First-principles data

Task: estimate the LAK ΔSCF on r2SCAN geometries result for a hydroxyl's O at an O vacancy holding two H (charge +2) in amorphous In-Ga-Zn-O (In:Ga:Zn = 5:1:6) (remark: a learned potential made the glass; some sites include a lasting rearrangement of the glass).
Answer: 1-sigma scatter of the oxygen 1s core-electron binding energy shift (ΔCEBE) across 4 sites 0.36 eV

Q: What does rev-vdW-DF2 give for the surface reaction RuH$_2$* + H* → RuH* + H$_2$* on the Ru/Si-terminated (110) surface of CsCl-type RuSi (remark: this method puts whole depositions too far uphill)?
A: The Δ$_r$E for separately adsorbed species is 0.50 eV.

Task: estimate the DFT (r2SCAN) result for an In atom (bonded to 5 O; 3.06 Å from the defect) at an O vacancy holding two H (charge +2; as one H on metal and a hydroxyl; the missing O was bonded to 3 In; nearest metals In at 2.0 Å, In at 2.1 Å, In at 2.3 Å, Zn at 3.1 Å and In at 3.2 Å) in amorphous InGaZnO4 (remark: not checked against measurements; a learned potential made the glass; without the cell's charged background, about 0.2 eV higher per unit of positive charge; with the core hole its sign may differ).
Answer: In 1s binding energy shift in the initial-state approximation, relative to the In mean in the pristine film 0.25 eV and initial-state In 1s core-level binding energy shift relative to the same atom in the defect-free structure 0.10 eV

Task: estimate the RPBE on r2SCAN geometries result for 1/6[11-2](111) slip in ruthenium (space group Fm-3m, #225) (2% biaxial tensile strain in the plane) (remark: not checked against measurements).
Answer: unstable stacking energy, atoms relaxed only perpendicular to the fault plane 451 mJ/m² and GSFE at full slip (normal relaxation only) -654 mJ/m²

Task: estimate the r2SCAN+rVV10 result for rock salt Al0.83Sc0.17N with Ga on 16.7% of the cation sites (stress-free, one quasi-random Al32Sc8Ga8N48 cell) (remark: this method missed its lab check).
Answer: relative energy with respect to the wurtzite phase 301.7 meV per formula unit

Q: What does BEEF-vdW on rev-vdW-DF2 geometries give for an ordered monolayer of C6H6O (R-OH → RO* + ½ H2, R = phenyl) on clean Cu(111) single-crystal surface (surface density 5.21 molecules per nm², 2 in each cell) (remark: not checked against measurements)?
A: The average reaction energy per adsorbate (uncoated surface and gas as reference, negative = favourable) is 0.07 eV and the work function Φ of the uncoated substrate is 4.99 eV.

Task: estimate the rev-vdW-DF2 result for solid Al(C14H26N3)(Me)2 (C14H26N3 has SMILES CC(C)(C)NCc1ccc(CNC(C)(C)C)[n-]1) (crystal of discrete molecules packed in P-1, 2 f.u. in the primitive cell) (remark: this method missed its lab check on differences between like compounds; this functional's sublimation energies depend on the pseudopotentials).
Answer: energy of sublimation in the static-lattice approximation 139.0 kJ/mol, sublimation enthalpy at 298 K from the static energy with a −2RT correction 134.1 kJ/mol, static sublimation energy without molecular relaxation 147.7 kJ/mol and energy of the gas-phase optimised molecule relative to the isolated molecule in its crystal conformation -8.7 kJ/mol

Task: estimate the rev-vdW-DF2 result for the reaction MoCp(NO)* → Mo(NO)* + (Cp)* on Mo(110) (remark: this method missed its lab check; the path may rise further; only an estimate, as no saddle converged).
Answer: activation energy from the adsorbed reactant 1.02 eV

Task: estimate the transition-state theory on r2SCAN+rVV10 result for the reaction SiH3Cl(g) → SiH3* + Cl* (dissociative adsorption) at two neighbouring top atoms (bare Si and bare Si) on otherwise H-covered 4H-SiC(0001) (0.98 nm² cell) (remark: this method missed its lab check on barriers; a spin crossing wasn't calculated; its electronic state is in doubt).
Answer: log₁₀ of the rate of crossing the barrier from the gas, per free site, in s⁻¹, at p = 1 Torr and T = 1100 °C 2.9, log₁₀ of the rate of crossing the barrier from the gas, per free site, in s⁻¹, at p = 1 Torr and T = 1350 °C 3.0 and log₁₀ of the rate of crossing the barrier from the gas, per free site, in s⁻¹, at p = 1 Torr and T = 1600 °C 3.1

Q: What does r2SCAN+rVV10 give for a freestanding (-101)-oriented monoclinic ZrO$_2$ (P21/c) thin film with a thickness of 8 cation layers (with 1 adsorbed HCl per face in a 35 Å² surface unit cell) (remark: not checked against measurements; sensitive to the arrangement of H; the k-mesh can miss a band edge)?
A: The depth of the bulk conduction band minimum below the mean vacuum level of the two faces is 4.01 eV.

Task: estimate the RPBE//rev-vdW-DF2 result for an adlayer of CN on Al-terminated θ-CuAl2(001) (1.46 nm² cell) (remark: not checked against measurements).
Answer: mean formation energy per adsorbate at 0.7 per nm², referenced to CH$_4$(g), NH$_3$(g) and H$_2$(g) 2.54 eV and mean formation energy per adsorbate at 2.7 per nm², referenced to CH$_4$(g), NH$_3$(g) and H$_2$(g) 2.62 eV

Q: What does scalar-relativistic ωB97M-V give for an isolated pair of neutral Se and Hf atoms (lowest electronic state found, relative to the separate atoms) (remark: not checked against measurements)?
A: The V(r = 0.35 Å) is 8428.6 eV, the V(r = 0.4 Å) is 5716.4 eV, the V(r = 0.45 Å) is 4017.1 eV, the V(r = 0.5 Å) is 2891.4 eV, the V(r = 0.6 Å) is 1527.5 eV and the V(r = 0.7 Å) is 841.9 eV.

Task: estimate the DFT (r2SCAN) result for the asymmetric 64° (7 -5 10)/(3 -1 22) interface in a bicrystal of C11b WSi$_2$ (remark: a lower structure may exist).
Answer: area-normalized excess volume 0.41 Å, shortest Si–Si interatomic distance 2.25 Å, d$_{min}$(Si-W) 2.38 Å and shortest W–W interatomic distance 2.98 Å

Task: estimate the DFT (r2SCAN) result for the Al-rich antiphase boundary on (1 0 1) with displacement vector 1/2[1 -1 0] in L12 Al3Li.
Answer: excess volume per area (against the perfect crystal with as many atoms) 0.00 Å, shortest Li–Li interatomic distance 3.97 Å, d$_{min}$(Li-Al) 2.79 Å and shortest Al–Al interatomic distance 2.80 Å

Q: What does ωB97M(2)//PBE0-D3(BJ) give for the gas-phase reaction TaHBr4 → TaBr3 + HBr (remark: not checked against measurements; a ground state's spin is unsure)?
A: The enthalpy change of the reaction at 298 K is 250.4 kJ/mol.

Q: What does HSE06-D3(BJ)//r2SCAN+rVV10 give for the reaction Mo(CO)6 → Mo(CO)5* + CO at a full inhibitor layer of hexanethiol (bound by HexSH + OH* → C6H13S* + H2O; 4.5 per nm²) on amorphous Al2O3 with 7.2 OH per nm² (1.11 nm² cell) (remark: not checked against measurements; from a constrained structure, not a true saddle; one patch of a glass that a learned potential made; the slab has a lower form)?
A: The TS energy relative to separated reactants is 4.80 eV and the transition-state energy relative to the adsorbed state is 5.29 eV.